Simulation summary

Pt3IrSi4 (Cm) by DFT-r2SCAN -> lattice constant a 11.04 angstrom, lattice parameter b 7.180 angstrom, c-axis lattice parameter 5.989 angstrom, D_calc 12.46 g/cm³, avg. NN distance rNN 2.409 angstrom, β angle of the conventional unit cell 90.02 deg